DFT results

With DFT (PBEsol), we obtain for the (11-20) facet of rhombohedral O1 V1 [R-3m, rhombohedral] (5.3 Å film) a density of states within about 0.2 eV of the Fermi level of 0.617 states/eV per atom, a spin polarisation near the Fermi level of 15.25 % and a largest spin moment on one atom of 0.740 μB. Calculations on a (110) film of VCoAs (about 8 Å thick (on the ordered crystal's own axes), with Fe for the outermost Co) with r2SCAN meta-GGA (remark: doubtful) yield a density of states within about 0.2 eV of the Fermi level of 0.282 states/eV per atom, a spin polarisation near the Fermi level of 93.19 % and a largest spin moment on one atom of 2.214 μB. With OFR2, we obtain for hexagonal Co1 Ge1 Sc1 [P-62m, hexagonal] a density of states within about 0.2 eV of the Fermi level of 0.497 states/eV per atom. With rMGGAC, we obtain for a (111) slab of Hf3 Si1 (about 7 Å thick) a density of states within about 0.2 eV of the Fermi level of 1.104 states/eV per atom. Calculations on cubic Ga1 Hf1 Ni2 [Fm-3m, cubic] with HSE06 hybrid DFT yield a density of states within about 0.2 eV of the Fermi level of 0.484 states/eV per atom and a mean Fermi velocity of 4.760 10⁵ m/s. With r2SCAN meta-GGA, we obtain for the (1 1 0) facet of tetragonal Au1 Ir1 Ti4 [P4/mmm, tetragonal] (8.6 Å film) a density of states within about 0.2 eV of the Fermi level of 0.986 states/eV per atom. Calculations on La3FeAl3Si2 [P-62m] with HISS yield a density of states within about 0.2 eV of the Fermi level of 0.317 states/eV per atom. Calculations on orthorhombic Pb2 U1 [Cmmm, orthorhombic] with HSE06 hybrid DFT yield a density of states within about 0.2 eV of the Fermi level of 0.440 states/eV per atom, a spin polarisation near the Fermi level of 15.45 % and a largest spin moment on one atom of 2.737 μB. With r2SCAN meta-GGA, we obtain for the (0 1 0) facet of monoclinic Ga1 La2 Pt1 [P2_1/m, monoclinic] (13.0 Å film) a density of states within about 0.2 eV of the Fermi level of 0.957 states/eV per atom. With r²SCAN+rVV10, we obtain for TiNi2Cu [P4/mmm] a density of states within about 0.2 eV of the Fermi level of 0.348 states/eV per atom and a mean Fermi velocity of 4.702 10⁵ m/s. With HSE06 hybrid DFT, we obtain for the (0 0 1) facet of tetragonal Ge2 Ir1 Mo2 Ni1 [P-4m2, tetragonal] (6.3 Å film) a density of states within about 0.2 eV of the Fermi level of 0.288 states/eV per atom, a spin polarisation near the Fermi level of 40.08 % and a largest spin moment on one atom of 1.275 μB. Calculations on a (110) slab of In4 Ti5 (about 7 Å thick, with Sn for the outermost In) with HSE06 hybrid DFT yield a density of states within about 0.2 eV of the Fermi level of 0.567 states/eV per atom. With r2SCAN meta-GGA, we obtain for the (10-11) facet of rhombohedral Mg1 P1 Sn1 [R-3m, rhombohedral] (7.6 Å film) a density of states within about 0.2 eV of the Fermi level of 0.431 states/eV per atom. With DFT (PBEsol), we obtain for tetragonal Fe8 Si1 [I4/mmm, tetragonal] (remark: doubtful) a density of states within about 0.2 eV of the Fermi level of 1.331 states/eV per atom, a spin polarisation near the Fermi level of 4.78 % and a largest spin moment on one atom of 0.900 μB. With DFT (PBEsol), we obtain for the (1 0 0) facet of tetragonal Bi2 Rh1 Y1 [P4/nmm, tetragonal] (6.8 Å film) a density of states within about 0.2 eV of the Fermi level of 0.506 states/eV per atom. With DFT-LDA, we obtain for cubic Al2 O1 Sc6 [Fm-3m, cubic] a density of states within about 0.2 eV of the Fermi level of 0.978 states/eV per atom.